[GFN1-xTB (tight binding)] Rh7Ga (Fm-3m), +1.6% uniaxial strain along [001]: minimum optical phonon frequency ω_min at the Γ point (imaginary modes negative) = 105.6 1/cm
[HSE06] zircon lutetium orthovanadate: minimum optical phonon frequency ω_min at the Γ point (imaginary modes negative) = 105.5 1/cm
[r2SCAN] Ba2Au4ZnGaIn2 (C222), +1% biaxial strain in the (001) plane: minimum optical phonon frequency ω_min at the Γ point (imaginary modes negative) = 23.06 1/cm
[HSE06] Ca3GaO (Pm-3m), -1.6% biaxial strain in the (001) plane: minimum optical phonon frequency ω_min at the Γ point (imaginary modes negative) = 114.4 1/cm
[PET-OMAD-S (machine-learned potential)] Ba2CN2I2 (C2/m): minimum optical phonon frequency ω_min at the Γ point (imaginary modes negative) = 55.31 1/cm, direction-averaged lattice contribution to the thermal conductivity at room temperature = 0.880 W/m·K, lattice thermal conductivity (κxx + κyy + κzz)/3 at room temperature with one isotope per element = 0.879 W/m·K
[PET-OMat-S (machine-learned potential)] MgRuSn (Pmmm), on the lattice of MgRuGa: minimum optical phonon frequency ω_min at the Γ point (imaginary modes negative) = 113.9 1/cm
[r2SCAN] Ga2Te5 (I4/m), +1.5% uniaxial strain along [100]: minimum optical phonon frequency ω_min at the Γ point (imaginary modes negative) = 65.26 1/cm
[PBEsol] Pb2Sn2HgS5 (Cm), +1.5% biaxial strain in the (010) plane: minimum optical phonon frequency ω_min at the Γ point (imaginary modes negative) = 21.96 1/cm
[PET-OMat-S+D3(BJ) (machine-learned potential)] Cu2SiS2Te (Imm2): minimum optical phonon frequency ω_min at the Γ point (imaginary modes negative) = 62.18 1/cm
[r2SCAN] CaVZnF6 (P312), +2.4% biaxial strain in the (0001) plane: minimum optical phonon frequency ω_min at the Γ point (imaginary modes negative) = 109.7 1/cm
[PET-OMat-S (machine-learned potential)] In4AlP4Sb (R3m), on the lattice of In4AlAs4Sb: minimum optical phonon frequency ω_min at the Γ point (imaginary modes negative) = 37.52 1/cm
[r2SCAN] Ta5Sn (Cmmm): minimum optical phonon frequency ω_min at the Γ point (imaginary modes negative) = 68.67 1/cm